| Crystal | Space group | Case | Theory | Remark | Local p-channel spin population (PAW-sphere projection) [electrons] |
|---|---|---|---|---|---|
| α-quartz SiO<sub>2</sub> | - | vacancy-hafnium pair (VO–HfSi), charge -1, spin 1/2, about C1 symmetry, nucleus: O with 2 Si at 1.61 to 1.62 Å, 3.5 Å from the atom with the most spin | HSE06 | a lower, rearranged state exists | 0.004 |
| beta-Si<sub>3</sub>N<sub>4</sub> | - | nitrogen-site vacancy (VN), charge -2, spin 1/2, on the N site with 3 Si at a mean 1.74 Å, about Cs symmetry, nucleus: N with 3 Si at 1.71 to 1.82 Å, 3.79 Å from the atom with the most spin, mean of 2 alike | HSE06 | - | 0.019 |
| monoclinic HfO<sub>2</sub> | No. 14 | iron at the hafnium position (FeHf), charge +2, spin 3, about C1 symmetry, nucleus: O with 1 Fe at 2.04 Å and 3 Hf at 2.11 to 2.22 Å, 2.04 Å from the atom with the most spin | HSE06 | a lower, rearranged state exists | 0.101 |
| α-Al<sub>2</sub>O<sub>3</sub> | No. 167 | carbon at the aluminum position (CAl), charge 0, spin 1/2, about C3 symmetry, nucleus: O with 4 Al at 1.85 to 2.00 Å, 3.86 Å from the atom with the most spin, mean of 3 alike | HSE06 | - | 0.003 |